HSE06 on r2SCAN geometries predicts that an O atom (bonded to 1 In and 3 Ga; 3.05 Å from the defect) at an O vacancy holding one H (charge -1; as H on metal; the missing O was bonded to 2 Ga and 1 Zn; nearest metals Zn at 1.6 Å, Ga at 1.8 Å, Ga at 1.9 Å, Zn at 3.2 Å and In at 3.3 Å) in InGaZnO₄ in the amorphous state (remark: such values missed their lab check; a learned potential made the glass; it may ionize in a larger cell; metals trap two of the electrons, and in HSE06 such forms are almost never as stable as charge +1) has a quadrupole coupling C_Q of ¹⁷O of 3.22 MHz.